Simulation summary

Within DFT-PBEsol, the band of the antisymmetric C-H stretch of CH3 bonded to N (the higher in wavenumber of 2 such; 5 modes per cell) at the reacting site before the step O-Mo(NMe2)3* → O-MoH(NMe2)2* + MeN=CH2 (earlier: Mo(NMe2)4 binds at O-H and loses NMe2 as HNMe2) on α-cristobalite SiO2(101) with 4.9 single silanols per nm² (1.6 nm² cell) (remark: not checked against measurements; rough, from few k-points) is found to have an integrated IR absorption intensity per cell, summed over both in-plane polarisations of 57 km/mol.